Q: What does DD-r²SCAN give for a defect pair of substitutional Mg on the Al site and an Al vacancy in α-Al2O3 (space group R-3c, #167) (lowest-energy configuration for each charge state) (remark: the pair may not be bound; the supercell may bias an open shell's anisotropy; not checked against measurements)?
A: The P_min (q = -2, E_F at VBM), lowest principal value of the elastic dipole tensor P_ij (P > 0 for expansion) is 10.2 eV, the intermediate principal component of the defect elastic dipole in charge state -2, Fermi energy at the valence-band maximum, positive for a defect that expands the host is 18.4 eV and the most positive principal value of the elastic dipole tensor for charge state -2, Fermi level pinned at the VBM (positive for an expansive defect) is 22.4 eV.

Task: estimate the DFT (r2SCAN) result for Ta in an interstitial position in zinc-blende GaAs (lowest-energy configuration for each charge state).
Answer: P_min (q = +1, E_F at VBM), lowest principal value of the elastic dipole tensor P_ij (P > 0 for expansion) 5.0 eV, intermediate principal component of the defect elastic dipole in charge state +1, Fermi energy at the valence-band maximum, positive for a defect that expands the host 7.7 eV and most positive principal value of the elastic dipole tensor for charge state +1, Fermi level pinned at the VBM (positive for an expansive defect) 7.7 eV

Q: What does DD-r²SCAN give for a defect pair of substitutional S on the C site and substitutional Ti on the Si site in 4H-SiC (lowest-energy configuration for each charge state) (remark: not checked against measurements)?
A: The lowest eigenvalue of the elastic dipole tensor in charge state 0 (positive for lattice expansion) is 14.7 eV, the P_2 (q = 0), elastic dipole tensor eigenvalue with P_1 ≤ P_2 ≤ P_3 (positive for expansion) is 27.2 eV and the elastic dipole tensor, max. principal value (q = 0, > 0 for expansion) is 27.2 eV.

Q: What does DD-r²SCAN give for a defect pair of substitutional Ca on the Ga site and F in an interstitial position in hexagonal GaN (lowest-energy configuration for each charge state) (remark: not checked against measurements)?
A: The P_min (q = -1, E_F at VBM), lowest principal value of the elastic dipole tensor P_ij (P > 0 for expansion) is 20.8 eV, the intermediate principal component of the defect elastic dipole in charge state -1, Fermi energy at the valence-band maximum, positive for a defect that expands the host is 23.9 eV and the most positive principal value of the elastic dipole tensor for charge state -1, Fermi level pinned at the VBM (positive for an expansive defect) is 24.9 eV.

Q: What does hybrid DFT (HSE06) give for a defect pair of substitutional Cd on the Zn site and a Zn vacancy in wurtzite ZnO (space group P63mc, #186) (most stable configuration on the diffusion path) (remark: a rival form or path lies close; not checked against measurements)?
A: The P_min (q = -2, E_F at VBM), lowest principal value of the elastic dipole tensor P_ij (P > 0 for expansion) is 6.2 eV, the intermediate principal component of the defect elastic dipole in charge state -2, Fermi energy at the valence-band maximum, positive for a defect that expands the host is 8.5 eV and the most positive principal value of the elastic dipole tensor for charge state -2, Fermi level pinned at the VBM (positive for an expansive defect) is 9.5 eV.

Task: estimate the hybrid DFT (HSE06) result for a defect pair of substitutional Hf on the La site and a La vacancy in hexagonal La2O3 (space group P-3m1, #164) (lowest-energy configuration for each charge state) (remark: not checked against measurements).
Answer: lowest eigenvalue of the elastic dipole tensor in charge state 0 (positive for lattice expansion) 2.5 eV, P_2 (q = 0), elastic dipole tensor eigenvalue with P_1 ≤ P_2 ≤ P_3 (positive for expansion) 6.5 eV and elastic dipole tensor, max. principal value (q = 0, > 0 for expansion) 8.9 eV

Q: What does hybrid DFT (HSE06) give for a defect pair of substitutional C on the O site and substitutional W on the Hf site in ordered Hf0.5Zr0.5O2 (space group Pc, #7) (ordered alloy, lowest-energy configuration for each charge state) (remark: not checked against measurements)?
A: The lowest eigenvalue of the elastic dipole tensor in charge state 0 (positive for lattice expansion) is -4.6 eV, the P_2 (q = 0), elastic dipole tensor eigenvalue with P_1 ≤ P_2 ≤ P_3 (positive for expansion) is -0.9 eV and the elastic dipole tensor, max. principal value (q = 0, > 0 for expansion) is 3.7 eV.

Q: What does hybrid DFT (HSE06) give for a defect pair of substitutional Al on the Si site and substitutional F on the O site in zircon (ZrSiO4) (lowest-energy configuration for each charge state) (remark: not checked against measurements)?
A: The lowest eigenvalue of the elastic dipole tensor in charge state 0 (positive for lattice expansion) is 2.0 eV, the P_2 (q = 0), elastic dipole tensor eigenvalue with P_1 ≤ P_2 ≤ P_3 (positive for expansion) is 6.4 eV and the elastic dipole tensor, max. principal value (q = 0, > 0 for expansion) is 11.9 eV.

Q: What does DD-r²SCAN give for a defect pair of substitutional Al on the Hf site and Cu in an interstitial position in baddeleyite-type HfO2 (lowest-energy configuration for each charge state) (remark: the supercell may bias an open shell's anisotropy; not checked against measurements)?
A: The P_min (q = +1, E_F at VBM), lowest principal value of the elastic dipole tensor P_ij (P > 0 for expansion) is -8.1 eV, the intermediate principal component of the defect elastic dipole in charge state +1, Fermi energy at the valence-band maximum, positive for a defect that expands the host is 2.7 eV and the most positive principal value of the elastic dipole tensor for charge state +1, Fermi level pinned at the VBM (positive for an expansive defect) is 4.1 eV.

Q: What does hybrid DFT (HSE06) give for a defect pair of substitutional N on the O site and substitutional Ta on the Zr site in m-ZrO2 (lowest-energy configuration for each charge state) (remark: not checked against measurements)?
A: The lowest eigenvalue of the elastic dipole tensor in charge state 0 (positive for lattice expansion) is -5.8 eV, the P_2 (q = 0), elastic dipole tensor eigenvalue with P_1 ≤ P_2 ≤ P_3 (positive for expansion) is -3.7 eV and the elastic dipole tensor, max. principal value (q = 0, > 0 for expansion) is -2.7 eV.

Task: estimate the hybrid DFT (HSE06) result for a defect pair of substitutional C on the Si site and Li in an interstitial position in quartz (SiO2) (space group P3221, #154) (lowest-energy configuration for each charge state) (remark: not checked against measurements).
Answer: P_min (q = +1, E_F at VBM), lowest principal value of the elastic dipole tensor P_ij (P > 0 for expansion) -10.1 eV, intermediate principal component of the defect elastic dipole in charge state +1, Fermi energy at the valence-band maximum, positive for a defect that expands the host -6.4 eV and most positive principal value of the elastic dipole tensor for charge state +1, Fermi level pinned at the VBM (positive for an expansive defect) -2.9 eV

Task: estimate the DFT (PBEsol) result for K in an interstitial position in cubic Y2O3 (space group Ia-3, #206) (most stable configuration on the diffusion path) (remark: not checked against measurements).
Answer: P_min (q = +1, E_F at VBM), lowest principal value of the elastic dipole tensor P_ij (P > 0 for expansion) 12.1 eV, intermediate principal component of the defect elastic dipole in charge state +1, Fermi energy at the valence-band maximum, positive for a defect that expands the host 12.7 eV and most positive principal value of the elastic dipole tensor for charge state +1, Fermi level pinned at the VBM (positive for an expansive defect) 12.7 eV

Q: What does DD-r²SCAN give for Al on Si's site next to S on Si's site in diamond cubic Si (space group Fd-3m) (in its lowest form at each charge)?
A: The P_min (q = +1, E_F at VBM), lowest principal value of the elastic dipole tensor P_ij (P > 0 for expansion) is 1.6 eV, the intermediate principal component of the defect elastic dipole in charge state +1, Fermi energy at the valence-band maximum, positive for a defect that expands the host is 2.5 eV and the most positive principal value of the elastic dipole tensor for charge state +1, Fermi level pinned at the VBM (positive for an expansive defect) is 2.5 eV.

Task: estimate the HSEsol result for substitutional Sr on the La site in rhombohedral perovskite LaAlO3 (lowest-energy configuration for each charge state) (remark: rough, as the host's stress is far from linear; the supercell may bias an open shell's anisotropy; not checked against measurements).
Answer: P_min (q = +1, E_F at VBM), lowest principal value of the elastic dipole tensor P_ij (P > 0 for expansion) -2.3 eV, intermediate principal component of the defect elastic dipole in charge state +1, Fermi energy at the valence-band maximum, positive for a defect that expands the host 0.6 eV and most positive principal value of the elastic dipole tensor for charge state +1, Fermi level pinned at the VBM (positive for an expansive defect) 5.2 eV

Q: What does DD-r²SCAN give for a defect pair of substitutional Ge on the Si site and a N vacancy in beta-Si3N4 (lowest-energy configuration for each charge state) (remark: not checked against measurements)?
A: The P_min (q = -1, E_F at VBM), lowest principal value of the elastic dipole tensor P_ij (P > 0 for expansion) is -10.6 eV, the intermediate principal component of the defect elastic dipole in charge state -1, Fermi energy at the valence-band maximum, positive for a defect that expands the host is -1.7 eV and the most positive principal value of the elastic dipole tensor for charge state -1, Fermi level pinned at the VBM (positive for an expansive defect) is 17.3 eV.

Task: estimate the DFT (r2SCAN) result for a defect pair of substitutional S on the N site and substitutional Sc on the Al site in wurtzite AlN (space group P63mc, #186) (lowest-energy configuration for each charge state) (remark: not checked against measurements).
Answer: lowest eigenvalue of the elastic dipole tensor in charge state 0 (positive for lattice expansion) 22.3 eV, P_2 (q = 0), elastic dipole tensor eigenvalue with P_1 ≤ P_2 ≤ P_3 (positive for expansion) 27.2 eV and elastic dipole tensor, max. principal value (q = 0, > 0 for expansion) 29.9 eV

Task: estimate the DFT (PBEsol) result for Be in an interstitial position in ZB InP (most stable configuration on the diffusion path) (remark: a rival form or path lies close; the same calculation in r2SCAN missed its lab check).
Answer: P_min (q = +2, E_F at VBM), lowest principal value of the elastic dipole tensor P_ij (P > 0 for expansion) 3.4 eV, intermediate principal component of the defect elastic dipole in charge state +2, Fermi energy at the valence-band maximum, positive for a defect that expands the host 3.4 eV and most positive principal value of the elastic dipole tensor for charge state +2, Fermi level pinned at the VBM (positive for an expansive defect) 7.3 eV

Q: What does DFT (r2SCAN) give for the Ru–vacancy pair in bcc Nb (most stable configuration on the diffusion path) (remark: the same calculation in PBEsol missed its lab check)?
A: The lowest principal elastic dipole moment (positive sign: defect expands the lattice) is -14.6 eV, the intermediate principal elastic dipole component (sign convention: positive = expansive) is -14.6 eV and the largest eigenvalue of the defect force-dipole tensor (positive when the defect expands the lattice) is -13.8 eV.

Task: estimate the HSEsol result for Al on Si's site next to B on Si's site in HfSiO4 (space group I41/amd) (in its lowest form at each charge) (remark: the supercell may bias an open shell's anisotropy; not checked against measurements).
Answer: P_min (q = -1, E_F at VBM), lowest principal value of the elastic dipole tensor P_ij (P > 0 for expansion) -4.2 eV, intermediate principal component of the defect elastic dipole in charge state -1, Fermi energy at the valence-band maximum, positive for a defect that expands the host -1.6 eV and most positive principal value of the elastic dipole tensor for charge state -1, Fermi level pinned at the VBM (positive for an expansive defect) 1.5 eV

Q: What does DD-r²SCAN give for a defect pair of substitutional Hf on the Ge site and substitutional N on the O site in alpha-quartz GeO2 (lowest-energy configuration for each charge state) (remark: the pair may not be bound; not checked against measurements)?
A: The P_min (q = -1, E_F at VBM), lowest principal value of the elastic dipole tensor P_ij (P > 0 for expansion) is 1.3 eV, the intermediate principal component of the defect elastic dipole in charge state -1, Fermi energy at the valence-band maximum, positive for a defect that expands the host is 4.9 eV and the most positive principal value of the elastic dipole tensor for charge state -1, Fermi level pinned at the VBM (positive for an expansive defect) is 8.3 eV.

Task: estimate the hybrid DFT (HSE06) result for a defect pair of substitutional C on the B site and substitutional O on the N site in zinc-blende BN (lowest-energy configuration for each charge state) (remark: not checked against measurements).
Answer: P_min (q = -1, E_F at VBM), lowest principal value of the elastic dipole tensor P_ij (P > 0 for expansion) -0.7 eV, intermediate principal component of the defect elastic dipole in charge state -1, Fermi energy at the valence-band maximum, positive for a defect that expands the host 10.8 eV and most positive principal value of the elastic dipole tensor for charge state -1, Fermi level pinned at the VBM (positive for an expansive defect) 35.4 eV